Simulation summary

* triclinic C$_{13}$H$_{14}$BrNO (P$\bar{1}$): HSE06 hybrid DFT calculated least direct gap 3.56 eV, calculated band gap with spin-orbit coupling 3.55 eV
* Hf2Fe3Sn (P63/mmc): r2SCAN meta-GGA bulk modulus 133 GPa
* LaHfSbO6 (P-31c): r2SCAN meta-GGA gap slope with pressure 34.9 meV/GPa, calculated gap slope with log volume -4.60 eV, calculated least direct gap slope with log volume -5.21 eV, hydrostatic bulk modulus 132 GPa
* monoclinic CaCd$_5$O$_6$ (C2/m): HSE06 hybrid DFT calculated least direct gap 1.70 eV, calculated band gap with spin-orbit coupling 1.57 eV
* hexagonal Gd$_3$Ni$_7$B$_2$ (P6$_3$/mmc): r2SCAN meta-GGA nearest neighbours (Ni–B) 2.03 Å, nearest neighbours (Ni–Ni) 2.52 Å, nearest neighbours (Gd–Ni) 2.91 Å
* Ba3Pt4Sn4 (I-43m): r2SCAN meta-GGA volume 27.4 Å³/atom
* monoclinic C$_5$H$_5$N$_3$O$_4$ (P2$_1$/c): r2SCAN+rVV10 shifted to the HSE06 gap refractive index at 589 nm (along b) 1.76, refractive index at 589 nm (at 21° from a) 1.80, refractive index at 589 nm (at 13° from c) 2.06
* Sr2Bi4Ti5O18 (P1): r2SCAN+SOC valence spin splitting 0.00 meV, conduction spin splitting 14 meV, conduction spin splitting coefficient α 0.22 eV Å
* orthorhombic KLiThTe$_3$ (Cmcm): HSE06 hybrid DFT calculated least direct gap 2.32 eV, calculated band gap with spin-orbit coupling 1.92 eV, calculated least direct gap with spin-orbit coupling 2.09 eV
* Ca2CuO2Cl (R-3m): r2SCAN meta-GGA distance to the next valence band 0.00 eV
* rhombohedral CsK$_2$Au$_3$Bi$_2$ (R$\bar{3}$m): HSE06 hybrid DFT calculated band gap 1.20 eV
* TmAgSn (P63mc): r2SCAN meta-GGA nearest neighbours (Ag–Sn) 2.79 Å, nearest neighbours (Tm–Ag) 2.99 Å